Simulation summary

Within PBEsol0, ZnCdAl2As2O2 (P21) is found to have a S-wave velocity of the polycrystalline material of 2.475 km s⁻¹ and a Debye temperature ΘD from the average sound velocity of 321.2 K. Within GGA-PBEsol, AgPdO2 (Pmmm) is found to have a S-wave velocity of the polycrystalline material of 1.683 km s⁻¹ and a Debye temperature ΘD from the average sound velocity of 239.8 K. Within PET-OMat-S (machine-learned potential), Cs2Rb2AuBr3 (Cmmm) is found to have a S-wave velocity of the polycrystalline material of 1.181 km s⁻¹ and a Debye temperature ΘD from the average sound velocity of 108.3 K. LuScIn2N4 (P2/m) was studied in GGA-PBEsol, where its S-wave velocity of the polycrystalline material equals 3.498 km s⁻¹ and its Debye temperature ΘD from the average sound velocity equals 500.8 K. Mn2GeS4 (I-42m) was studied in GGA-PBEsol, where its S-wave velocity of the polycrystalline material equals 2.141 km s⁻¹ and its Debye temperature ΘD from the average sound velocity equals 259.1 K. CaZr2TeO8 (Cmmm) was studied in HSEsol, where its S-wave velocity of the polycrystalline material equals 4.141 km s⁻¹ and its Debye temperature ΘD from the average sound velocity equals 593.7 K. MgZnSe2 (Pmn21) was studied in GGA-PBEsol, where its S-wave velocity of the polycrystalline material equals 1.964 km s⁻¹ and its Debye temperature ΘD from the average sound velocity equals 223.0 K. MgCdV2O7 (C2) was studied in r²SCAN, where its S-wave velocity of the polycrystalline material equals 2.761 km s⁻¹ and its Debye temperature ΘD from the average sound velocity equals 393.0 K. Within r²SCAN, RhPt2Cu (Pmmm) is found to have a S-wave velocity of the polycrystalline material of 2.249 km s⁻¹ and a Debye temperature ΘD from the average sound velocity of 311.9 K. Within PET-OMat-S (machine-learned potential), LaYV2O8 (I-4m2) is found to have a S-wave velocity of the polycrystalline material of 3.034 km s⁻¹ and a Debye temperature ΘD from the average sound velocity of 414.4 K. NaLi2Ce3S6 (C2/m) was studied in PET-OMat-S (machine-learned potential), where its S-wave velocity of the polycrystalline material equals 2.359 km s⁻¹ and its Debye temperature ΘD from the average sound velocity equals 273.1 K. Fe4AsP3Te4 (P1) was studied in MACE-MPA-0 (machine-learned potential), where its S-wave velocity of the polycrystalline material equals 3.161 km s⁻¹ and its Debye temperature ΘD from the average sound velocity equals 402.6 K.